{"compound": "Ag₂Cs₂SeTe", "space_group": "P4mm", "method": "DFT (PBEsol)", "remark": "without LO-TO splitting", "top zone-centre optical mode [cm^-1]": 124}
{"compound": "Mg₅Se₂Te₃", "space_group": "I4̄m2", "method": "DFT (r2SCAN)", "remark": "without LO-TO splitting", "top zone-centre optical mode [cm^-1]": 303}
{"compound": "PdIn", "space_group": "P6₃/mmc", "system": "lattice fixed to that of InCu", "method": "DFT (r2SCAN)", "remark": "without LO-TO splitting", "top zone-centre optical mode [cm^-1]": 356}
{"compound": "BaCaAs2", "space_group": "P-6m2", "system": "+2% uniaxial strain along [1-100], other dimensions held", "method": "SG4", "remark": "without LO-TO splitting", "top zone-centre optical mode [cm^-1]": 220}